Calculated properties

At the DFT-HSE06 level, an O self-interstitial neighboring Nb replacing Hf in monoclinic hafnia in P2_1/c, #14 (charge 0, spin 1/2, about C1 symmetry, nucleus: Hf with 8 O at 2.04 to 2.36 Å, 2.18 Å from the atom with the most spin) (remark: this charge is never the stable one; the isotropic part lacks core polarization) shows an A_iso(¹⁷⁷Hf) of -20.9 MHz and a ¹⁷⁷Hf dipolar HFC A_dip (A∥ = A_iso + 2A_dip) of -0.68 MHz.